TiRe3S4Se4 (P3m1) | GAM | near-Fermi-level density of states (DOS, window half-width ≈ 0.4 eV): 0.779 states/eV per atom
Mn5Rh (Cmmm) | DFT-r2SCAN | mean atomic volume: 14.2 Å³/atom
SrIn4Ge3 (P4/mmm) | SevenNet-0 (machine-learned potential) | enthalpy of formation: -0.16 eV per atom
Au4Cu3 (Immm) | SevenNet-l3i5 (machine-learned potential) | softest optical mode frequency at q = 0 (negative if unstable): 40.83 1/cm